{"compound": "hafnium aluminum fluoride (HfAl2F8)", "space_group": "C2/m, No. 12", "method": "DD-RSH-CAM", "calculated smallest direct gap [eV]": 5.887}
{"compound": "GaAl4P4As", "space_group": "R3m", "system": "+2.4% shear strain between [0001] and [11-20]", "method": "HSE06 hybrid DFT", "calculated smallest direct gap [eV]": 2.716, "hole mass (harmonic mean over directions) [m_e]": 0.341, "median energy of the optical transitions [eV]": 5.592}
{"compound": "LiBaPb3B3N6", "space_group": "R-3m", "method": "HSE06 hybrid DFT", "calculated smallest direct gap [eV]": 2.027}
{"compound": "K3Ag3SbAs", "space_group": "R3m, No. 160", "system": "at 1.5 GPa", "method": "evGW0@PBEsol", "calculated smallest direct gap [eV]": 1.677, "median energy of the optical transitions [eV]": 3.597}
{"compound": "KBaHgSb", "space_group": "P-43m", "method": "HSE06 hybrid DFT", "calculated smallest direct gap [eV]": 1.514}
{"compound": "stannite Cu2CdGeSe4", "system": "-1.2% uniaxial strain along [110]", "method": "HSE06 hybrid DFT", "calculated smallest direct gap [eV]": 0.884, "measured": "unstrained Cu2CdGeSe4 (α, stannite type, I-42m): band gap = 1.2 eV"}
{"compound": "barium titanium oxide (BaTi2O5)", "space_group": "Pnma, No. 62", "method": "r2SCAN meta-GGA", "calculated smallest direct gap [eV]": 3.473}
{"compound": "1T-TiS2", "space_group": "P-3m1, No. 164", "system": "+1% uniaxial strain along [0001]", "method": "sX-LDA", "calculated smallest direct gap [eV]": 1.087}
{"compound": "C22H17N", "space_group": "C2, No. 5", "system": "at 2 GPa", "method": "HSE06+D3", "calculated smallest direct gap [eV]": 3.655}
{"compound": "bismuth selenide (BiSe2)", "space_group": "C2/m, No. 12", "system": "-3.6% uniaxial strain along [010]", "method": "HSE06+D3", "calculated smallest direct gap [eV]": 1.270, "energy relative to the unstrained cell [meV/atom]": 7.201, "uniaxial stress, positive in tension [GPa]": -2.314}
{"compound": "C8H6F3NO", "space_group": "P-1, No. 2", "system": "at 4.5 GPa", "method": "evGW@r2SCAN", "calculated smallest direct gap [eV]": 6.020}
{"compound": "B2 BaO", "method": "HSE06 hybrid DFT", "calculated smallest direct gap [eV]": 3.175, "hole mass (harmonic mean over directions) [m_e]": 0.882, "measured": "BaO (NaCl type, Fm-3m): smallest direct gap = 3.98 eV (single crystal, 2 K, direct gap at X point)"}
{"compound": "cesium mercury tin sulfide (Cs2HgSnS4)", "space_group": "C2, No. 5", "method": "M08-HX", "calculated smallest direct gap [eV]": 5.086}
{"compound": "Tl2CdGeS4", "space_group": "I-42m, No. 121", "method": "HSE06 hybrid DFT", "calculated smallest direct gap [eV]": 1.591, "hole mass (harmonic mean over directions) [m_e]": 0.721}
{"compound": "Pb2CdSnS4", "space_group": "R-3m", "system": "on the lattice of Pb2CdSnSe4", "method": "BEEF-vdW", "calculated smallest direct gap [eV]": 0.783}
{"compound": "barium silver copper selenide (BaAgCuSe2)", "space_group": "Cmme, No. 67", "method": "r2SCAN meta-GGA", "calculated smallest direct gap [eV]": 1.648}
{"compound": "Ga2AlAs3", "space_group": "I-4m2", "system": "+2.4% biaxial strain in the (001) plane, other dimensions held", "method": "HSE06@PBE", "calculated smallest direct gap [eV]": 1.154}
{"compound": "lead tin selenide (Pb3Sn2Se5)", "space_group": "I4/mmm, No. 139", "system": "+1% biaxial strain in the (001) plane, other dimensions held", "method": "HSE06 hybrid DFT", "calculated smallest direct gap [eV]": 0.226}
{"compound": "Xe", "space_group": "P63/mmc, No. 194", "method": "r2SCANh", "calculated smallest direct gap [eV]": 7.539, "measured": "Xe (solid, Fm-3m): band gap = 9.3 eV (55 K)"}
{"compound": "C7H8O2Te", "space_group": "P-1, No. 2", "method": "HSE06+D3(BJ)", "calculated smallest direct gap [eV]": 2.890}
{"compound": "Ga8AsP3Sb4", "space_group": "C2, No. 5", "method": "LAK", "calculated smallest direct gap [eV]": 1.361}
{"compound": "CdBe3S3Te", "space_group": "R3m", "method": "HSEsol", "calculated smallest direct gap [eV]": 2.164}
{"compound": "Ag2InGaGeO6", "space_group": "C2, No. 5", "method": "DFT (PBEsol)", "calculated smallest direct gap [eV]": 0.803}
{"compound": "Li4NI", "space_group": "P4/nmm, No. 129", "method": "HSE06+D3(BJ)", "calculated smallest direct gap [eV]": 1.150, "hole mass (harmonic mean over directions) [m_e]": 0.890}
{"compound": "C2H6S2", "space_group": "P212121", "method": "rVV10", "calculated smallest direct gap [eV]": 3.983}
{"compound": "cubic double perovskite Sr2AlNbO6", "system": "+2.25% biaxial strain in the (111) plane", "method": "HISS", "calculated smallest direct gap [eV]": 5.206, "energy relative to the unstrained cell [meV/atom]": 15.01, "mean in-plane stress, positive in tension [GPa]": 8.932}
{"compound": "aluminum silicide (Al6Si5)", "space_group": "R-3c, No. 167", "system": "at 10 GPa", "method": "HSE06 hybrid DFT", "calculated smallest direct gap [eV]": 1.493, "hole mass (harmonic mean over directions) [m_e]": 0.364}
{"compound": "Cu2SiSe3", "space_group": "P21/c", "method": "HSE06 hybrid DFT", "calculated smallest direct gap [eV]": 2.105}
{"compound": "MgZnS2", "space_group": "Pmc21", "system": "-1.2% uniaxial strain along [010]", "method": "M05-2X", "calculated smallest direct gap [eV]": 6.049}
{"compound": "Ag3PO4", "space_group": "P-43n", "method": "HSE06 hybrid DFT", "calculated smallest direct gap [eV]": 1.934, "median energy of the optical transitions [eV]": 10.61}
{"compound": "Ca4GeTe2S3", "space_group": "C2, No. 5", "system": "-1.6% uniaxial strain along [100]", "method": "HSE06 hybrid DFT", "calculated smallest direct gap [eV]": 2.631, "energy relative to the unstrained cell [meV/atom]": 1.785, "uniaxial stress, positive in tension [GPa]": -1.282}
{"compound": "Ga3Al2P4Sb", "space_group": "Imm2", "method": "GW (G0W0 from r2SCAN)", "calculated smallest direct gap [eV]": 1.677}